Computed values

A neutral vacancy on the Ir sublattice in Ti2Ir (I4/mmm, tetragonal) (27-atom cell, Ir-rich) was studied in LDA (remark: doubtful: it includes the strain energy of another functional's geometry), where its formation energy E_f equals 3.43 eV.
Within r2SCAN, Al on the Ge site (site 2 of 2) in Mg3In2Ge3N8 (P-4, tetragonal) (1 in 6) is found to have a calculated widest band gap in the vicinity of the Fermi level of 1.951 eV and a calculated highest occupied to lowest unoccupied eigenvalue gap of 0.000 eV.
Neutral Cu on the Al site in Ni3CuAl4 (Im-3m, cubic) (32-atom cell) was studied in r2SCAN+rVV10, where its DOS within ~0.4 eV of EF equals 0.361 states/eV per atom.
Sc8Ag4Zn3Cd (Fmm2, orthorhombic) was studied in PBEsol, where its formation energy from the elements equals -0.33 eV per atom.
Within r2SCAN+SOC, a Ca3STe2(10-10) slab (P6_3/mmc, hexagonal) (3.7 Å film) is found to have a surface formation energy of 0.69 J m-2.
an AgGaSTe(010) slab (Cc, monoclinic) (4.2 Å film) was studied in HISS, where its calculated lowest direct band-gap energy E_dir equals 3.417 eV.
Bi substituting for Y in scheelite-type YVO4 (I41/a) (1 in 4) was studied in HSE06, where its length of lattice vector a equals 5.039 angstrom, its c equals 11.31 angstrom, its average bond length at the dopant site (8 nearest neighbors) equals 2.429 angstrom and its relative change in mean atomic volume equals 1.930 %.
Within r2SCAN+SOC, a SrPdSi3(100) slab (I4mm, tetragonal) (8.5 Å film) is found to have an electron work function of 3.84 eV.
Within PET-OMat-S (machine-learned potential), AgCu3 (Imma, orthorhombic) is found to have a B0 of 123 GPa.
A neutral Mo vacancy (site 2 of 2) in Mo2Rh3Co3 (P-6m2) (24-atom cell) was studied in r2SCAN, where its DOS within ~0.4 eV of EF equals 0.753 states/eV per atom, its spin polarization P close to the Fermi level equals -23.23 %, its M_tot per cell equals 12.66 μ_B and its largest local magnetic moment (spin contribution) equals 1.751 μ_B.
Within HSE06, Ni substituting for Al in Sr2AlNbO6 (Fm-3m) (1 in 4) (remark: doubtful) is found to have a calculated widest band gap in the vicinity of the Fermi level of 2.474 eV.
Within AM05, ordered Sr0.25Ca0.75Zn2 (P3m1, trigonal) is found to have a DOS within ~0.4 eV of EF of 0.480 states/eV per atom.